r²SCAN predicts that C₃H₁₄Cl₅N [Cc] has an electronic band gap at the r2SCAN level without SOC of 6.41 eV. r²SCAN predicts that Tl2(SeH)I [P21/m] has an electronic band gap at the r2SCAN level without SOC of 1.92 eV. r²SCAN gives C₁₂H₁₈BrN₄O₃Re [P1̄] an electronic band gap at the r2SCAN level without SOC of 4.03 eV. r²SCAN gives C₁₂H₁₃N₃O [P1̄] an electronic band gap at the r2SCAN level without SOC of 3.13 eV. r²SCAN predicts that W₃MoSe₄S₄ [P3m1] has an electronic band gap at the r2SCAN level without SOC of 0.55 eV. r²SCAN predicts that Rh₂SeSBr₂ [Cm] has an electronic band gap at the r2SCAN level without SOC of 0.91 eV. r²SCAN gives NaPb2AlF8 [P-1] an electronic band gap at the r2SCAN level without SOC of 5.18 eV. r²SCAN gives C₁₈H₁₁BF₂N₂O₂ [P2₁] an electronic band gap at the r2SCAN level without SOC of 1.85 eV. r²SCAN predicts that AgBi₅Te₈ [F4̄3m] has an electronic band gap at the r2SCAN level without SOC of 1.02 eV. r²SCAN gives Ga₂SeO₆ [P4₂/mnm] an electronic band gap at the r2SCAN level without SOC of 1.08 eV. r²SCAN gives SbP₅ [Cm] an electronic band gap at the r2SCAN level without SOC of 0.69 eV. r²SCAN gives Sr4BiNTe [Cmcm] an electronic band gap at the r2SCAN level without SOC of 0.77 eV.